Simulation summary

Q: What does a hydrogen-like model (on r²SCAN's band mass) give for copper-site tin in copper indium ditelluride (I-42d) (remark: a hydrogen-like estimate)?
A: The defect donor level below the conduction band edge is 0.01 eV.